Computed values

DFT-r2SCAN gives monoclinic La<sub>2</sub>Au<sub>2</sub>CuPt<sub>3</sub> (space group Cm, #8) a mean distance from Cu to its 5 nearest neighbours of 2.606 Å and a mean distance from Pt to its 5 nearest neighbours of 2.775 Å.